AcScTeO6 [P312] (+2% uniaxial strain along [0001]) was studied in r2SCANh, where its calculated energy gap equals 4.7 eV. HfPtSi [F-43m, no. 216] was studied in DFT-HSE06, where its calculated energy gap equals 1.8 eV.